Calculations on Ba3SiAs4 [Pnma] with r2SCAN + spin-orbit coupling yield a valence-band spin splitting of 0.00 meV, a valence-band spin-splitting coefficient α of 0.00 eV Å, a spin splitting ΔCB of 0.00 meV and a conduction-band spin-splitting coefficient α of 0.00 eV Å.

With r2SCAN + spin-orbit coupling, we obtain for C16H14N4O3S [P-1] a valence-band spin splitting of 0.00 meV, a valence-band spin-splitting coefficient α of 0.00 eV Å, a spin splitting ΔCB of 0.00 meV and a conduction-band spin-splitting coefficient α of 0.00 eV Å.

Calculations on BiNi2Sc2Sb [Pm] with r2SCAN + spin-orbit coupling yield a valence-band spin splitting of 0.00 meV, a spin splitting ΔCB of 8 meV and a conduction-band spin-splitting coefficient α of 0.18 eV Å.

Calculations on In3Al5O12 [Ia-3d] with r2SCAN + spin-orbit coupling yield a valence-band spin splitting of 0.00 meV, a valence-band spin-splitting coefficient α of 0.00 eV Å, a spin splitting ΔCB of 0.00 meV and a conduction-band spin-splitting coefficient α of 0.00 eV Å.

With r2SCAN + spin-orbit coupling, we obtain for K3Tl3GeBr8 [R-3m] a valence-band spin splitting of 0.00 meV, a valence-band spin-splitting coefficient α of 0.00 eV Å, a spin splitting ΔCB of 0.00 meV and a conduction-band spin-splitting coefficient α of 0.00 eV Å.

With r2SCAN + spin-orbit coupling, we obtain for Tl2In3Br5 [C2/m] a valence-band spin splitting of 0.00 meV, a valence-band spin-splitting coefficient α of 0.00 eV Å, a spin splitting ΔCB of 0.00 meV and a conduction-band spin-splitting coefficient α of 0.00 eV Å.

With r2SCAN + spin-orbit coupling, we obtain for C11H24N2O4 [P1] a valence-band spin splitting of 2 meV and a spin splitting ΔCB of 0.00 meV.

With r2SCAN + spin-orbit coupling, we obtain for TlHP2O7 [P21/c] a valence-band spin splitting of 0.00 meV, a valence-band spin-splitting coefficient α of 0.00 eV Å, a spin splitting ΔCB of 0.00 meV and a conduction-band spin-splitting coefficient α of 0.00 eV Å.